Computed values

[PBEsol on HSE06 geometries] diamond cubic Si (Fd-3m), Mg on Si's site, charge +1, spin 3/2, about Td symmetry, nucleus: Si with 4 Si at 2.35 to 2.36 Å, 5.93 Å from the atom with the most spin, mean of 12 alike (remark: a mean over unlike nuclei or directions; the isotropic part lacks core polarization): isotropic ²⁹Si hyperfine coupling a = -3.69 MHz, axial ²⁹Si hyperfine coupling b (A∥ = a + 2b) = -1.41 MHz
[PBEsol on HSE06 geometries] 3C-CSi (F-43m), Si vacancy (VSi), 3C polytype, charge -1, spin 3/2, about Td symmetry, nucleus: Si with 4 C at 1.89 Å, 3.46 Å from the atom with the most spin, mean of 12 alike (remark: the isotropic part lacks core polarization): isotropic ²⁹Si hyperfine coupling a = 0.46 MHz, axial ²⁹Si hyperfine coupling b (A∥ = a + 2b) = -0.13 MHz